{"formula": "amorphous SiO2 with a methylated surface, used as a model of SiOCH, having 2.8 Si-CH3 and 1.4 OH per square nanometer", "case": "reaction O-H* + CoCp2 → O-Co(C5H5)* + CpH (CoCp2 = bis(cyclopentadienyl)cobalt) at a full inhibitor layer of (dimethylamino)trimethylsilane (bound by SiMe3(NMe2) + H* → SiC3H9* + C2H7N; 0.7 per nm²), lateral cell area: 1.45 nm²", "xc": "optB88-vdW//r²SCAN+rVV10", "remark": "not checked against measurements; one patch of a glass that a learned potential made; the slab may have a lower form", "transition-state energy (relative to the separated reactants) [eV]": 0.79, "activation barrier (from the adsorbed state) [eV]": 1.56, "shift of the transition-state energy by the inhibitor (inhibited less uninhibited surface, each at its best site) [eV]": 0.50, "reaction energy (from the separated reactants to the adsorbed products) [eV]": -0.08, "reaction energy (from the separated reactants to the separated products) [eV]": 1.20}
{"formula": "amorphous Si3N4 with 4.3 NH2 and 4.3 NH per nm²", "case": "reaction [CHO2]* + HfCl4 → Cl* + [CHO2]HfCl3 at a full inhibitor layer of HCOOH (bound by HCOOH + NH2* → CHO2* + NH3; 4.3 per nm²), 1.16 nm² cell", "xc": "HSE06-D3(BJ)//r²SCAN+rVV10", "remark": "not checked against measurements; its edge-sharing tetrahedra may be unusually reactive; one patch of a glass that a learned potential made; the slab has a lower form", "transition-state energy (relative to the separated reactants) [eV]": 0.25, "activation barrier (from the adsorbed state) [eV]": 1.92, "reaction energy (from the separated reactants to the adsorbed products) [eV]": -0.94, "reaction energy (from the separated reactants to the separated products) [eV]": 0.17}